Calculated properties

ordered In0.5Ga0.5S, nanosheet, biaxial strain ε∥ = -1%; DFT-PBE; lowest q = 0 optical phonon frequency ν_opt (minus sign if imaginary) 54.09 cm^-1
AlGaN2 (R3m); DFT-PBE; lowest q = 0 optical phonon frequency ν_opt (minus sign if imaginary) 177.6 cm^-1
monoclinic ordered Ga0.25Al0.75As (No. 8), +4.5% [001]/[010] shear strain; DFT (LDA); lowest q = 0 optical phonon frequency ν_opt (minus sign if imaginary) 61.77 cm^-1
BN (P-6m2), at 0.5 GPa; rev-vdW-DF2; lowest q = 0 optical phonon frequency ν_opt (minus sign if imaginary) 52.43 cm^-1
trigonal ordered In0.5Al0.5Sb (No. 156), ε_[11-20] = +1.5%, uniaxial; PET-MAD-S 1.6 (machine-learned potential); lowest q = 0 optical phonon frequency ν_opt (minus sign if imaginary) 41.29 cm^-1
tetragonal ordered InP0.5As0.5 (No. 115), under biaxial strain of -2% in the (100) plane; GFN1-xTB (tight binding); lowest q = 0 optical phonon frequency ν_opt (minus sign if imaginary) 19.76 cm^-1
HfSnO4 (Cmmm); DFT-PBE; lowest q = 0 optical phonon frequency ν_opt (minus sign if imaginary) 117.2 cm^-1; mean clamped-ion dielectric constant 4.526; static refractive index n(0) averaged over directions 2.127
monoclinic AlSe (aluminum monoselenide) (No. 12); PET-OMat-S+D3(BJ) (machine-learned potential); lowest q = 0 optical phonon frequency ν_opt (minus sign if imaginary) 104.7 cm^-1
CuO (cupric oxide), nanosheet; DFT-PBE; lowest q = 0 optical phonon frequency ν_opt (minus sign if imaginary) 129.8 cm^-1
trigonal Al2NP (No. 156), ε_[1-100] = -1.2%, uniaxial; PW91 (remark: doubtful: the k-mesh, or the interpolation on it, may be too coarse); lowest q = 0 optical phonon frequency ν_opt (minus sign if imaginary) 146.7 cm^-1
tetragonal PbSnSSe (No. 123), under uniaxial strain of +2% in the [110] direction, other dimensions fixed; PET-OMat-S (machine-learned potential); lowest q = 0 optical phonon frequency ν_opt (minus sign if imaginary) -115.6 cm^-1
diamond (carbon), under biaxial strain of +0.5% in the (111) plane; AIREBO (force field); lowest q = 0 optical phonon frequency ν_opt (minus sign if imaginary) 1609 cm^-1